Simulation summary

r2SCAN gives a two-dimensional (2D) nanosheet of ordered MoS$_{1.4}$Se$_{0.2}$Te$_{0.4}$ (remark: doubtful) an E$_{vac}$ − E$_{CBM}$ of 4.20 eV. PBEsol predicts that a thin film exposing the (100) face of K$_{2}$CdGeSe$_{4}$ (thickness ≈ 8 Å, indices referred to the ordered cell, Te substituted for the outermost Se) has an E$_{vac}$ − E$_{CBM}$ of 3.74 eV. HSE06 gives the (100) surface of Cs2AgCuBr6 (space group I4/mmm) (7.4 Å film) an E$_{vac}$ − E$_{CBM}$ of 5.53 eV. PBEsol predicts that ordered Sc$_{0.5}$Ga$_{0.25}$Al$_{0.25}$N(010) (space group C2/m, monoclinic) (4.6-Å-thick slab) has an E$_{vac}$ − E$_{CBM}$ of 3.27 eV. HSE06+D3(BJ) gives a two-dimensional (2D) nanosheet of Te$_{2}$Se (space group R3m, rhombohedral) (1L) (remark: doubtful) an E$_{vac}$ − E$_{CBM}$ of 4.81 eV. HSE12 predicts that ordered RbCl$_{0.8}$I$_{0.2}$(100) (space group C2/m, monoclinic) (13.7-Å-thick slab) has an E$_{vac}$ − E$_{CBM}$ of 0.89 eV. LDA gives CaMg$_{5}$P$_{4}$(11$\bar{2}$0) (space group P$\bar{3}$m1, trigonal) (4.2-Å-thick slab) an E$_{vac}$ − E$_{CBM}$ of 3.39 eV. HISS+SOC predicts that PbSn$_{2}$Se$_{2}$Te(11$\bar{2}$0) (space group P3m1, trigonal) (8.6-Å-thick slab) has an E$_{vac}$ − E$_{CBM}$ of 3.73 eV.